DFT results

## hexagonal La3Te5 (space group P6_3/mcm)
r2SCAN+rVV10 results
average QTAIM charge of La: 1.70 e
average QTAIM charge of Te: -1.02 e

## rhombohedral In2Pd7Sr3 (space group R-3m)
r²SCAN results
average QTAIM charge of Sr: 1.35 e
average QTAIM charge of Pd: -0.68 e
average QTAIM charge of In: 0.37 e

## monoclinic Ca2BaF6 (space group C2/m)
r²SCAN results
average QTAIM charge of Ba: 1.74 e
average QTAIM charge of Ca: 1.67 e
average QTAIM charge of F: -0.85 e

## triclinic C2H6Cl3O2Ta (space group P-1)
r2SCAN+rVV10 results
average QTAIM charge of Ta: 2.80 e
average QTAIM charge of H: 0.08 e
average QTAIM charge of C: 0.42 e
average QTAIM charge of O: -1.16 e
average QTAIM charge of Cl: -0.59 e